At the r2SCAN level, C impurity at the Σ9 (114)[1-10] symmetric tilt grain boundary in face-centered cubic Rh (one solute atom per 1.23 nm²) (remark: not checked against measurements; the host has moments that may be an artifact; the fracture surfaces are metastable) shows a free-surface segregation energy, ΔE_seg^FS, relative to interstitial solute in bulk Rh, for the lowest-energy site on either fracture surface (negative = segregation favored) of -1.39 eV.